At the r2SCAN level, I bound to a monovacancy in Mo in Im-3m (I in 14-fold Mo coordination) shows a shortest I-Mo distance of 2.78 Å and a distance of I from the nearest ideal Mo site (a vacated one) of 0.00 Å.